DFT results

| compound | theory | remark | thermochemical threshold at 0 K [eV] |
|---|---|---|---|
| gas-phase ion-pair formation e⁻ + Mo(NMe2)3 → Mo(NMe2)2⁺ + NMe2⁻ + e⁻ | ωB97M-V//ωB97X-D3(BJ) | not checked against measurements | 8.52 |